According to rev-vdW-DF2, dinickel boride (Ni2B) (I4/mcm) (remark: not checked against measurements) has an E_f of -0.29 eV per atom. When it is measured, the formation enthalpy is -63.8 kJ/mol (tetragonal, 298 K).